Simulation summary

According to CCSD(T)//ωB97X-D3(BJ), the dissociative attachment process e + SbH₂F → F + SbH₂⁻ in the gas phase (remark: not checked against measurements) has a thermochemical threshold at 0 K of 3.03 eV.
At the ωB97M-V//ωB97X-D3(BJ) level, the dissociative attachment process e + CHFCl₂ → Cl + CHFCl⁻ in the gas phase (remark: not checked against measurements) shows a thermochemical threshold at 0 K of 2.30 eV.
According to PBE0-D3(BJ)//ωB97X-D3(BJ), the gas-phase ion-pair formation e⁻ + Nb(NtBu)Cl → Nb(NtBu)⁺ + Cl⁻ + e⁻ (remark: not checked against measurements) has a thermochemical threshold at 0 K of 7.60 eV.
According to B2GP-PLYP-D3(BJ)//ωB97X-D3(BJ), the gas-phase dissociative ionization e⁻ + iBu → CH3CH(CH)CH3 + H⁺ + 2 e⁻ (parent molecule: isobutyl radical) (remark: not checked against measurements) has a thermochemical threshold at 0 K of 18.12 eV.
At the PBE0-D3(BJ)//ωB97X-D3(BJ) level, the process TaF₄(NH₂)(g) + e⁻ → TaF₃(NH₂)(g) + F⁺(g) + 2e⁻ (remark: not checked against measurements) shows a thermochemical threshold at 0 K of 23.53 eV.
At the CCSD(T)//ωB97X-D3(BJ) level, the gas-phase ion-pair formation e⁻ + Re(O)Me → ReO⁻ + CH3⁺ + e⁻ (remark: not checked against measurements; some of this molecule's thresholds have a large triples correction) shows a thermochemical threshold at 0 K of 11.47 eV.
According to r2SCAN-D4//ωB97X-D3(BJ), the gas-phase dissociative ionization e⁻ + InMe2F → InMeF + CH3⁺ + 2 e⁻ (remark: not checked against measurements) has a thermochemical threshold at 0 K of 12.52 eV.
According to B2GP-PLYP-D3(BJ)//ωB97X-D3(BJ), formation of the OH⁺ fragment ion via e⁻ + Ba(OH) → Ba + OH⁺ + 2e⁻ in the gas phase (remark: not checked against measurements) has a thermochemical threshold at 0 K of 17.39 eV.
According to B2GP-PLYP-D3(BJ)//ωB97X-D3(BJ), the gas-phase dissociative electron attachment e⁻ + CoMe(CO) → Co(CO) + CH3⁻ (remark: not checked against measurements) has a thermochemical threshold at 0 K of 3.06 eV.
At the r2SCAN-D4//ωB97X-D3(BJ) level, the polar dissociation of an isolated SiH(OSiH₃) molecule to Si(OSiH₃)⁺ and H⁻ by electron impact (remark: not checked against measurements) shows a thermochemical threshold at 0 K of 8.74 eV.
At the PBE0-D3(BJ)//ωB97X-D3(BJ) level, OAc⁻ formation via In atom loss upon electron attachment to gas-phase In(OAc) (remark: not checked against measurements) shows a thermochemical threshold at 0 K of 1.15 eV.
At the B2GP-PLYP-D3(BJ)//ωB97X-D3(BJ) level, the gas-phase ion-pair formation e⁻ + Ge(CH2Ph)Cl3 → Ge(CH2Ph)Cl2⁺ + Cl⁻ + e⁻ (remark: not checked against measurements) shows a thermochemical threshold at 0 K of 7.70 eV.
At the r2SCAN-D4//ωB97X-D3(BJ) level, the gas-phase dissociative ionization e⁻ + Si(NEt2)(OMe)3 → Si(NEt2)(OMe)2⁺ + OCH3 + 2 e⁻ (remark: not checked against measurements) shows a thermochemical threshold at 0 K of 10.52 eV.
According to ωB97M-V//ωB97X-D3(BJ), the gas-phase dissociative ionization e⁻ + Fe(PF3)3 → Fe(PF3)2⁺ + PF3 + 2 e⁻ (remark: not checked against measurements) has a thermochemical threshold at 0 K of 7.60 eV.
According to r2SCAN-D4//ωB97X-D3(BJ), the gas-phase dissociative ionization e⁻ + AlH2I → AlH2⁺ + I + 2 e⁻ (remark: not checked against measurements) has a thermochemical threshold at 0 K of 10.83 eV.
At the ωB97M-V//ωB97X-D3(BJ) level, the gas-phase dissociative ionization e⁻ + SeH(SMe) → SeH⁺ + SMe + 2 e⁻ (remark: not checked against measurements) shows a thermochemical threshold at 0 K of 12.07 eV.
According to B2GP-PLYP-D3(BJ)//ωB97X-D3(BJ), the reaction CH₃CF₃(g) + e⁻ → CF₃⁺(g) + CH₃(g) + 2e⁻ (parent molecule: 1,1,1-trifluoroethane) (remark: this method's mean absolute error is over its lab check's limit) has a thermochemical threshold at 0 K of 13.33 eV.
At the PBE0-D3(BJ)//ωB97X-D3(BJ) level, the gas-phase ion-pair formation e⁻ + GeCl4(NHMe2) → GeCl4⁻ + HNMe2⁺ + e⁻ (remark: not checked against measurements) shows a thermochemical threshold at 0 K of 6.41 eV.
At the PBE0-D3(BJ)//ωB97X-D3(BJ) level, the gas-phase dissociative ionization e⁻ + BF2I → BFI + F⁺ + 2 e⁻ (remark: not checked against measurements) shows a thermochemical threshold at 0 K of 24.35 eV.
According to PBE0-D3(BJ)//ωB97X-D3(BJ), the gas-phase dissociative ionization e⁻ + SiMe3(nPr) → SiMe3⁺ + nPr + 2 e⁻ (remark: not checked against measurements) has a thermochemical threshold at 0 K of 9.85 eV.
According to B2GP-PLYP-D3(BJ)//ωB97X-D3(BJ), the gas-phase dissociative ionization e⁻ + Zn(nPr) → Zn⁺ + nPr + 2 e⁻ (remark: not checked against measurements) has a thermochemical threshold at 0 K of 9.76 eV.
At the PBE0-D3(BJ)//ωB97X-D3(BJ) level, the gas-phase dissociative electron attachment e⁻ + WCl5(NHMe) → WCl5⁻ + NHMe (remark: not checked against measurements) shows a thermochemical threshold at 0 K of -1.10 eV.
At the B2GP-PLYP-D3(BJ)//ωB97X-D3(BJ) level, the gas-phase ion-pair formation e⁻ + ZrCl3(SMe) → ZrCl3⁺ + SMe⁻ + e⁻ (remark: not checked against measurements) shows a thermochemical threshold at 0 K of 9.79 eV.
According to PBE0-D3(BJ)//ωB97X-D3(BJ), the gas-phase ion-pair formation e⁻ + Mo(tBu)Cl5 → MoCl5⁻ + tBu⁺ + e⁻ (remark: not checked against measurements; the neutral has a lower form) has a thermochemical threshold at 0 K of 2.73 eV.
At the r2SCAN-D4//ωB97X-D3(BJ) level, the gas-phase dissociative electron attachment e⁻ + SiMe2F(NHSiMe3) → SiMe2F + NHSiMe3⁻ (remark: not checked against measurements) shows a thermochemical threshold at 0 K of 3.18 eV.
At the CCSD(T)//ωB97X-D3(BJ) level, the gas-phase dissociative ionization e⁻ + MoFCl4 → MoFCl3 + Cl⁺ + 2 e⁻ (remark: not checked against measurements; some of this molecule's thresholds have a large triples correction) shows a thermochemical threshold at 0 K of 14.98 eV.
At the B2GP-PLYP-D3(BJ)//ωB97X-D3(BJ) level, the gas-phase dissociative ionization e⁻ + PMe → P + CH3⁺ + 2 e⁻ (remark: not checked against measurements) shows a thermochemical threshold at 0 K of 12.43 eV.
At the B2GP-PLYP-D3(BJ)//ωB97X-D3(BJ) level, the fragmentation of gaseous SiF₃(SH) into SiF₃ and SH⁻ upon electron capture (remark: not checked against measurements) shows a thermochemical threshold at 0 K of 1.87 eV.
At the ωB97M-V//ωB97X-D3(BJ) level, the gas-phase dissociative electron attachment e⁻ + Al(acac)3 → Al(acac)2⁻ + acac (acac: acetylacetonato) (remark: not checked against measurements; a ground state's spin is unsure; spin-contaminated) shows a thermochemical threshold at 0 K of 3.48 eV.
According to PBE0-D3(BJ)//ωB97X-D3(BJ), the gas-phase dissociative ionization e⁻ + GaMe3(SMe2) → GaMe2(SMe2)⁺ + CH3 + 2 e⁻ (remark: not checked against measurements) has a thermochemical threshold at 0 K of 8.06 eV.
According to r2SCAN-D4//ωB97X-D3(BJ), the gas-phase dissociative electron attachment e⁻ + ReO2Me → Re(O)Me⁻ + O (remark: not checked against measurements; a ground state's spin is unsure) has a thermochemical threshold at 0 K of 6.14 eV.
At the r2SCAN-D4//ωB97X-D3(BJ) level, the process RuF₂(g) + e⁻ → RuF(g) + F⁺(g) + 2e⁻ (remark: not checked against measurements) shows a thermochemical threshold at 0 K of 22.96 eV.